DFT results

monoclinic In₂Au₆Pd (010) surface in C2/m, 8.2 Å film; PBEsol; vacuum work function 4.83 eV
tetragonal VLa₂AsO₈ in I4̄m2; PBEsol; mean atomic volume 15.0 Å³ per atom
wolframite TaInO₄ in P2/c, Zn at the In position (Zn_In), 1 in 4; r²SCAN+rVV10; total spin moment per cell 1 μ_B; maximum local spin moment 0.133 μ_B
ilmenite SnCdO₃, Br at the O position (Br_O), 1 in 24; r²SCAN; lattice constant a 5.533 Å; unit-cell edge length c 15.40 Å; ⟨d_NN⟩ (dopant site, 3-fold coordination) 2.632 Å; ΔV/V (per-atom volumes) 4.972 %
orthorhombic ordered Ga₀.₅Al₀.₅As₀.₅Sb₀.₅ (100) surface in Pmm2, 10.5 Å film; PBEsol; surface formation energy 0.67 J m⁻²
orthorhombic IrB (010) surface in Pnma, 7.6 Å film; SCAN+rVV10; theoretical E_gap 0.00 eV
InAsS₃, two-dimensional (2D) nanosheet; HSE06; ionization energy 6.16 eV
tetragonal AuCaBa₂ in P4/mmm, neutral native Ca interstitial (Caᵢ), 32-atom cell; PBEsol; electronic density of states near the Fermi level (within about 0.4 eV) 1.034 states/eV per atom
monoclinic CoTiSi (010) surface in P2₁/m, 5.5 Å film; r²SCAN (remark: doubtful: it includes the strain energy of another functional's geometry); surface formation energy 2.80 J m⁻²
orthorhombic CrAs₂ (010) surface in Cmc2₁, 17.0 Å film; BLYP+U; vacuum work function 4.88 eV
hexagonal ZnS; r²SCAN+D3(BJ); theoretical width of the largest electronic gap close to E_F 2.849 eV; theoretical energy gap between occupied and unoccupied states 2.849 eV [expt.: band gap 3.91 eV (2H, 2 K, gap at Gamma)]
tetragonal Sn₂La₄O (100) surface in I4/mmm, 12.1 Å film; HSE06; vacuum work function 2.81 eV